First-principles data

According to HSE06 on r2SCAN geometries, an O atom (neighbours Ga at 1.87 Å (which has 4 O), Zn at 2.13 Å (4 O), In at 2.27 Å (5 O), In at 2.53 Å (4 O); 1.94 Å from the defect) at an O vacancy (charge +1; the missing O was bonded to 2 In and 1 Zn; nearest metals In at 2.0 Å, In at 2.1 Å, Zn at 2.1 Å, Ga at 2.9 Å and Zn at 3.4 Å) in amorphous InGaZnO4 quenched at 3 K/ps (remark: a learned potential made the glass; this form is never the stable one in HSE06) has an atomic s spin population ρ_s in the PAW sphere of 0.009 electrons and a p contribution to the atom's net spin in its projector augmented-wave (PAW) sphere of 0.028 electrons.